Simulation summary

Task: estimate the HSE result for a neutral La vacancy (8-fold site) in Mg3La4Ag (P4/mmm) (32-atom cell).
Answer: density of states N(E) averaged over approximately EF ± 0.4 eV 0.878 states/eV per atom

Task: estimate the HSE result for a neutral copper monovacancy in AuAgCu2 (Pmmm) (32-atom cell, chemical potentials of the pure elements) (remark: doubtful: it includes the strain energy of another functional's geometry).
Answer: defect formation enthalpy ΔHf 0.5 eV

Task: estimate the BEEF-vdW result for Fe2Co2Ni3Au5 (Cm) (remark: doubtful: it includes the strain energy of another functional's geometry).
Answer: formation enthalpy 0.2 eV/atom

Task: estimate the GGA-PBEsol result for Mn2Co3Al (Cmmm).
Answer: volume 11 Å3/atom

Q: What does HSE give for the (11-20) face of GaAlBi2 (R3m) (9.0 Å slab)?
A: The calculated min. direct gap is 0.906 eV.

Q: What does r²SCAN give for a silver dopant on a gold site in AuCu2 (P6_3/mmc) (x_Ag = 25%)?
A: The lattice parameter a is 4.881 Å, the c-axis lattice parameter is 7.819 Å, the average bond length at the dopant site (16 nearest neighbors) is 2.873 Å and the lattice volume change on a per-atom basis is 0.075 %.

Task: estimate the HSE result for the (0 0 1) face of marrite (AgPbAsS3) (7.3 Å slab).
Answer: calculated min. direct gap 2.204 eV

Q: What does r²SCAN give for a nickel dopant on a cobalt site in Ti2MnRh2CoAl2 (P-4m2) (1 in every 4 substituted)?
A: The substitution energy E_sub is -0.2 eV.

Q: What does MACE-MPA-0 (machine-learned potential) give for Fe5Co4 (I4/mmm)?
A: The minimum optical phonon frequency ω_min at the Γ point (imaginary modes negative) is 116.4 cm-1.

Q: What does GGA-PBEsol give for neutral molybdenum on the hafnium site in HfTiMo2N2 (Pm) (supercell of 24 atoms)?
A: The density of states N(E) averaged over approximately EF ± 0.4 eV is 0.519 states/eV per atom.

Task: estimate the r²SCAN result for Nb substituting for Sc in ScCuIn (P63/mmc) (1 in 12).
Answer: density of states N(E) averaged over approximately EF ± 0.4 eV 0.577 states/eV per atom

Q: What does HSE give for the (1 1 0) face of Mg4ZrZn5 (P4/mmm) (9.1 Å slab)?
A: The density of states N(E) averaged over approximately EF ± 0.2 eV is 0.360 states/eV per atom.

Q: What does MACE-MPA-0 (machine-learned potential) give for BaSrZnSeO6 (F-43m)?
A: The Debye characteristic temperature from elastic data is 439.2 K.

Task: estimate the r²SCAN+SOC result for a neutral Hf interstitial in Hf2Ta2C3 (P-1) (35-atom cell).
Answer: density of states N(E) averaged over approximately EF ± 0.4 eV 0.298 states/eV per atom

Task: estimate the r²SCAN result for Ti substituting for Zr (next to 3 N) in Zr3CN (R3m) (1 in 21).
Answer: lattice parameter a 3.301 Å, c-axis lattice parameter 23.78 Å, average bond length at the dopant site (3 nearest neighbors) 2.123 Å and lattice volume change on a per-atom basis -1.078 %

Q: What does r²SCAN give for a lanthanum dopant on a strontium site in Sr2Pd6BSi (R-3m) (1 in every 8 substituted)?
A: The substitution energy E_sub is -0.6 eV.

Q: What does HSE give for the (1 0 0) face of AcZn2VN4 (I-42m) (10.7 Å slab)?
A: The calculated min. direct gap is 1.687 eV.

Task: estimate the r²SCAN result for Sc2Ir3Ga (P-3m1).
Answer: lattice parameter a 4.442 Å and c-axis lattice parameter 10.89 Å

Task: estimate the GGA-PBEsol result for the (0 0 1) face of BaTeS3 (Pnma) (11.0 Å slab).
Answer: electron affinity 3.0 eV

Q: What does GGA-PBEsol give for the (0 1 0) face of SrAgBiSe3 (P2_1/m) (8.4 Å slab)?
A: The electron affinity is 3.8 eV.

Task: estimate the HSE result for the (1 0 0) face of Sr8Ag (I4/mmm) (20.5 Å slab).
Answer: density of states N(E) averaged over approximately EF ± 0.2 eV 1.032 states/eV per atom

Task: estimate the GGA-PBEsol result for the (0 0 1) face of tin(IV) oxide (Pnma) (16.9 Å slab).
Answer: IP 8.1 eV
In the lab, SnO2 (P42/mnm) shows an ionisation energy of 8.6 eV.

Q: What does r²SCAN+D4 give for the (1 0 1) face of Al2TeSe4 (I4/m) (9.7 Å slab)?
A: The IP is 5.9 eV.

Task: estimate the r²SCAN result for Hf3TiBr10I2 (Cm).
Answer: highest spin moment of any atom 1.476 Bohr magnetons